DFT results

## bare Cu(111) substrate, ordered monolayer of the phosphonic acid C18H39O3P (R-PO(OH)2 → RPO3* + H2, R = octadecyl), packing density 3.64 molecules/nm², 1 per supercell
BEEF-vdW on rev-vdW-DF2 geometries results
remark: this kind of calculation missed its lab check; such changes were mostly too negative
Φ_coated − Φ_uncoated: -0.59 eV

## underdense amorphous InGaZnO4 of density 5.24 g/cm³, O vacancy (charge +1; the missing O was bonded to 1 In, 2 Ga and 1 Zn; nearest metals Ga at 1.8 Å, Ga at 1.9 Å, In at 2.7 Å, Zn at 2.9 Å and Zn at 3.7 Å)
r²SCAN results
remark: not checked against measurements; a learned potential made the glass; this form is never the stable one in HSE06
root-mean-square width of the entire electron spin resonance spectrum arising from indium, gallium and hydrogen hyperfine interactions: 73.1 mT
overall ESR hyperfine broadening from In, Ga and H nuclei (standard deviation σ, single dominant nucleus excluded): 11.7 mT
spin delocalization (participation ratio, fraction of the ~170-atom cell): 0.041

## Mg3Pd (P63cm), r²SCAN geometry
r²SCAN results
Sharvin conductance per unit area through the (0001) plane: 0.608 ×10¹⁵ S/m²
Sharvin conductance per unit area through the (10-10) plane: 0.553 ×10¹⁵ S/m²
Sharvin conductance per unit area through the (11-20) plane: 0.567 ×10¹⁵ S/m²
Sharvin conductance per unit area through the (10-11) plane: 0.595 ×10¹⁵ S/m²

## substitutional Cl on the O site in amorphous Ga-Zn-O (Ga:Zn = 2:1), O site originally coordinated by three Ga atoms at 1.84, 1.86 and 1.87 Å
HSE06 (relaxed in HSE06) results
remark: a learned potential made the glass; not checked against measurements; one site in one model; the ion has left its site, so it's more like an interstitial near a neutral vacancy
transition level (+/-) below Ec: 0.60 eV

## the sublimation Nb2Br10(s) → Nb2Br10(g), molecular crystal, space group P-1, 1 formula unit per primitive cell
r²SCAN+rVV10//rev-vdW-DF2 results
remark: the same calculation in rev-vdW-DF2 missed its lab check on differences between like compounds
E_sub (no ZPE or thermal corrections): 148.9 kJ mol⁻¹
enthalpy of sublimation at 298 K: 144.0 kJ mol⁻¹

## an O vacancy near the interface of amorphous Al2O3 on amorphous In3GaZn2O8, 0.6 Å into the amorphous In3GaZn2O8 from interface 2
TASK results
remark: one site in one model; one charge is only metastable; the glass itself may hold the carrier; a lower structure may be missing; the same calculation in HSE06 missed its lab check
(+2/+1) charge transition level above the VBM of amorphous In3GaZn2O8: 2.40 eV

## a-InGaZnO (In:Ga:Zn = 1:1:4), O atom (bonded to 1 In and 3 Zn; 2.95 Å from the defect) at an O vacancy (charge 0; the missing O was bonded to 4 Zn; nearest metals Zn at 1.7 Å, Zn at 1.9 Å, Zn at 1.9 Å, Zn at 3.0 Å and In at 3.4 Å)
r²SCAN results
remark: such values missed their lab check; a learned potential made the glass
C_Q (e²qQ/h) of ¹⁷O: 1.56 MHz
asymmetry ηQ of the quadrupole coupling tensor: 0.79

## gas-phase addition reaction of MoO2Cl2 with SiH4 giving Mo(SiH3O)(OH)Cl2
CCSD(T)//ωB97X-D3(BJ) results
remark: not checked against measurements
reaction enthalpy ΔHr (298 K): -36.1 kJ mol⁻¹

## an isolated pair of neutral Y and Ba atoms, lowest electronic state found, relative to the separate atoms
scalar-relativistic PBE0 results
remark: not checked against measurements
interaction energy at a separation of 1.4 Å: 63.36 eV
interaction energy at a separation of 1.5 Å: 44.23 eV
interaction energy at a separation of 1.6 Å: 30.73 eV
interaction energy at a separation of 1.8 Å: 14.53 eV
interaction energy at a separation of 2 Å: 6.597 eV
interaction energy at a separation of 2.2 Å: 2.803 eV

## second intermediate in the aqueous cleavage of the Si-O bond of Si(OSiH3)2(OH)-OSiH3 (a cluster model of SiO2) by HF with HCl, 3 further explicit waters, etchant at 1 mol/L, its parts already together, associative path; at this point: adduct
B3LYP-D4/C-PCM results
Si–O distance to the leaving group: 1.851 Å
d(Si–F) of the new bond: 1.689 Å
angle subtended at the central atom by the added group and the leaving group: 176 deg

## first transition state in the aqueous cleavage of the Ge-Ge bond of Ge(GeH3)(OH)2-GeH3 (a cluster model of germanium) by F⁻, 3 further explicit waters, etchant at 1 mol/L, direct path with no adduct; at this point: Ge-F forms and Ge-Ge breaks
ωB97M-V/SMD//B3LYP-D4 results
Wiberg bond order between the central Ge and the leaving Ge: 0.10
IAO charge on the central Ge atom: 1.34 e
IAO partial charge of the leaving germanium atom: -0.41 e
Wiberg index for the partially formed Ge-F bond: 0.54

## aqueous species Cr(C2H6O7P2)(H2O)4⁺, octahedral, quartet, ligand bound by 2 phosphoryl O, protonated at alcohol O and phosphoryl O ×2; ligand, in any protonation state: 1-hydroxyethane-1,1-diphosphonate
B3LYP-D4/C-PCM with 12 explicit outer waters results
mean chromium–phosphoryl oxygen bond length: 1.951 Å
average chromium–water bond length: 2.010 Å
number of hydrogen bonds accepted from the solute by outer-shell water molecules: 10
no. of H-bonds accepted from outer H₂O: 7

## aqueous conversion of [Sb(C4H4O6)(OH)(H2O)] (seesaw, singlet, ligand bound by 1 alcohol O and 1 carboxyl O, protonated at alcohol O and carboxyl O) to [Sb(C4H3O6)(H2O)] (seesaw, singlet, ligand bound by 2 alcohol O and 1 carboxyl O, protonated at carboxyl O), balanced by liquid water; ligand, in any protonation state: L-tartrate
r²SCAN-D4/SMD//B3LYP-D4 with no outer waters results
remark: not checked against measurements
ΔG° at 25 °C: 10.0 kJ mol⁻¹

## a-SiO2 (4.1 OH/nm²), HfCl4 adsorbed on a full inhibitor layer of dichlorodimethylsilane (bound by SiMe2Cl2 + H* → SiC2H6Cl* + HCl; 2.8 per nm²), at a gas pressure of 10 Pa, in a 1.45 nm² simulation cell
transition-state theory on ωB97M-V//r²SCAN+rVV10 results
remark: not checked against measurements; one patch of a glass that a learned potential made; the slab has a lower form; with estimated vibrations
base-10 logarithm of the equilibrium fractional coverage of the intact adsorbate at 250 °C, without reactions: -7.9

## thermal ALD recipe for ruthenium on Ru(0001) with 1,1'-dimethylruthenocene dosed before H2, doses: 10 Pa for 2 s then 100 Pa for 10 s, with 5 s purges
a mean-field microkinetic model on optB88-vdW//rev-vdW-DF2 (worse than guessing on published processes) results
remark: this model missed its lab check; the model has no sink for the precursor's carbon, so any that stays limits growth; no growth of Ru, with solid C favoured; that may be false, as this functional puts deposition too far uphill
net growth per cycle of ruthenium at a deposition temperature of 100 °C: 0.00 atoms/nm²
net growth per cycle of ruthenium at a deposition temperature of 200 °C: 0.00 atoms/nm²
net growth per cycle of ruthenium at a deposition temperature of 300 °C: 0.00 atoms/nm²
net growth per cycle of ruthenium at a deposition temperature of 400 °C: 0.14 atoms/nm²

## w-GaN:Lu with Lu at 8.33% of cation sites, (0001) film biaxially strained by +3%, one Ga44Lu4N48 SQS, P reversal in 48 f.u., lowest path found, path unconstrained
HSE06 on r²SCAN+rVV10 geometries results
remark: not checked against measurements
polarization reversal barrier: 85.9 meV per formula unit

## third transition state in the aqueous cleavage of the Y-O bond of Y(OH)2(H2O)-OSi(OH)3 (a cluster model of a silicate of Y) by HF with H3O⁺, 3 further explicit waters, etchant at 1 mol/L, its parts already together, a path on which the metal first binds the new group; at this point: Y-O breaks
B3LYP-D4/C-PCM results
Y–O distance to the leaving group: 3.060 Å
magnitude of the imaginary frequency ν‡: 75 cm⁻¹

## a-InGaZnO (In:Ga:Zn = 1:3:2), O atom (bonded to 1 In and 2 Ga; 2.66 Å from the defect) at interstitial H (charge +1; as a hydroxyl; nearest metals Ga at 2.4 Å, Ga at 2.5 Å, Ga at 2.5 Å, Ga at 2.7 Å and In at 3.2 Å)
r²SCAN results
remark: such values missed their lab check; a learned potential made the glass
C_Q (e²qQ/h) of ¹⁷O: 5.42 MHz
asymmetry ηQ of the quadrupole coupling tensor: 0.59

## reaction Mo((CH3)3CN)2(N(CH3)2)2* + O* → Mo((CH3)3CN)2(CH3NCH2)(N(CH3)2)* + OH* on Mo(110) precovered with 9.1 O per nm², cell cross-section 1.75 nm^2
r²SCAN+rVV10//rev-vdW-DF2 results
remark: the same calculation in rev-vdW-DF2 missed its lab check on clean surfaces' barriers; the layer rearranges into a higher form than its reference, and a lower one may exist
transition-state energy relative to the separately adsorbed reactants: 1.42 eV

## isolated system of one neutral cesium atom and one neutral bismuth atom, lowest electronic state found, unrestricted calculation
scalar-relativistic r²SCAN results
net number of unpaired electrons at 1 Å: 0.00
net number of unpaired electrons at 1.1 Å: 0.00
net number of unpaired electrons at 1.2 Å: 0.00
net number of unpaired electrons at 1.3 Å: 0.00
net number of unpaired electrons at 1.4 Å: 0.00
net number of unpaired electrons at 1.5 Å: 0.00

## aqueous half-reaction [VOF2(HF)(H2O)2]⁺ + e⁻ ⇌ [VF3(OH)(H2O)2]
r²SCAN-D4/SMD//B3LYP-D4 with no outer waters and a literature proton hydration energy results
remark: the same calculation in ωB97M-V/SMD missed its lab check; the method's mean absolute error on like measurements is 0.26 V
standard-state reduction potential referenced to SHE: 1.46 V

## reactant complex of the gas-phase reaction Al(CH3CH(CH3)O)(CH3)2 + cyclo[NHSiH2NHSiH2] → Al(cyclo[NSiH2NHSiH2])(CH3)2 + CH3CH(CH3)OH, singlet; second reactant: a molecular model of a silazane ring of two Si; surface modeled: silicon nitride
ωB97X-D3(BJ) results
Al–O distance (bond broken in the reaction): 1.75 Å
Al-O Mayer bond order (bond broken by the reaction): 0.94
H–N distance (bond broken in the reaction): 1.01 Å
H-N Mayer bond order (bond broken by the reaction): 0.90
Al–N distance (bond formed in the reaction): 2.02 Å
Mayer bond index of the Al-N bond that the reaction creates: 0.51

## cubic rocksalt (B1) AlN with strontium and tin substituting 4.17% and 4.17% of the cations, respectively, relaxed lattice parameters and positions (zero stress), one Al44Sr2Sn2N48 SQS, no configurational averaging
HSE06 on r²SCAN+rVV10 geometries results
remark: the same calculation in r2SCAN+rVV10 missed its lab check
energy relative to the wurtzite-type (B4) structure: 399.6 meV per formula unit

## WSi2 (I4/mmm), free-standing [001] nanowire (d = 1.03 nm), wire stoichiometry W16Si32, 48 atoms in the 1D unit cell
r²SCAN results
N_broken/N_bulk for bonds no longer than 3.13 Å in the ideal cut: 20 %
proportion of under-coordinated atoms in the unrelaxed, as-cut geometry: 75 %